{"compound": "AlB2-type BaGa2", "space_group": "P6/mmm", "method": "r2SCAN", "atomic volume [Å3/atom]": 28.9}
{"compound": "InS", "space_group": "No. 58", "method": "HSE06", "hole Fermi surface complexity factor (HSE06)": 2.3, "minimum effective mass of holes over all directions at the HSE06 level [m₀]": 0.36, "mh* in the heaviest direction (HSE06) [m₀]": 1.18, "minimum vertical separation between the two highest valence bands near the VBM (HSE06) [eV]": 0.51, "assured hole Fermi surface complexity factor (HSE06)": 2.3, "assured m*_DOS,h (HSE06) [m₀]": 1.00}
{"compound": "Cu5S2Cl3", "space_group": "No. 8", "method": "r2SCAN", "spectral width of the transparent region above the lowest plasmon frequency [eV]": 0.32, "hyperbolic window width ΔE [eV]": 0.08, "CIELAB chroma C*ab": 4, "CIELAB lightness": 32, "CIELAB red–green component": -2, "CIE 1976 colour parameter b*": 4}
{"compound": "La2YTa2SbO12", "space_group": "C2/c", "method": "HSEsol", "bandgap calculated with spin–orbit coupling (SOC) [eV]": 5.13, "density [g/cc]": 7.43, "E_compound − E_competing phases [meV per atom]": 35}
{"compound": "AlB2-type CrB2", "space_group": "No. 191", "method": "r2SCAN", "direction-averaged CLTE at 300 K (full QHA with r2SCAN) [ppm/°C]": 6.9, "degree of cancellation of the positive thermal expansivity contribution by negative-γ phonon modes at T = 300 K (r2SCAN meta-GGA) [%]": 0.00, "measured": "linear thermal expansion coefficient 10.5 10⁻⁶/K (300 to 1300 K)"}
{"compound": "BaLaSbTe", "space_group": "No. 123", "method": "r2SCAN", "atomic volume [Å3/atom]": 39.1}
{"compound": "RhIrP", "space_group": "F-43m", "system": "spin-orbit: if heavy", "method": "Ziman's formula (on r²SCAN's electron-phonon coupling, with PBEsol's spin-orbit correction)", "temperature coefficient of the phonon-limited resistivity at 300 K (r2SCAN, with any spin-orbit correction) [% per K]": 0.379}
{"compound": "Al4C2SeS", "space_group": "I-4", "method": "r2SCAN", "r2SCAN phonon thermal conductivity in the a direction at 300 K from Boltzmann transport theory [W/m·K]": 32.61, "κ_lat,b (300 K, BTE, r2SCAN) [W/m·K]": 32.61, "c-axis lattice thermal conductivity at 300 K from the Boltzmann transport equation with r2SCAN [W/m·K]": 34.96, "phonon mean free path at 50% cumulative lattice thermal conductivity at 300 K (BTE, r2SCAN) [nm]": 160.4, "lattice contribution to the thermal conductivity at 300 K (directional average, single isotope per element, r2SCAN + BTE) [W/m·K]": 35.89, "proportion of heat-carrying phonon scattering due to four-phonon interactions in an r2SCAN BTE calculation at 300 K [%]": 3.6}